First-principles data

| compound | system | theory | remark | result |
|---|---|---|---|---|
| amorphous SrTiO3 | reaction Ti-O + H2O → Ti-OH + H-O of one molecule with one Ti-O bond, at one 1.96 Å bond picked for a low product, with the attacked Ti bonded to 5 O, and the leaving O to 2 Ti and 1 Sr at angles of 103° and 121° to the bond, with the molecule beside it, before it reacts | r2SCAN+rVV10 | a learned potential made the glass; other bonds change too | Bader atomic charge Q of the attacked titanium centre 2.20 e; net Bader charge on the departing O -1.28 e; Bader charge of the molecule-derived O -1.35 e; partial charge (Bader) on the transferred H 0.64 e |
| TiO₂ (amorphous) | reaction Ti-O + HF → Ti-F + H-O of one molecule with one Ti-O bond, in the product state for one representative 2.17 Å Ti–O bond, attacked Ti initially coordinated by 6 O, leaving O by 3 Ti at 102° and 112° to that bond | r2SCAN+rVV10 | a learned potential made the glass; other bonds change too; the molecule splits at another bond first; the attacked bond doesn't fully break | Bader atomic charge Q of the attacked titanium centre 2.33 e; net Bader charge on the departing O -1.32 e; Bader charge of the molecule-derived F -0.74 e; partial charge (Bader) on the transferred H 0.65 e |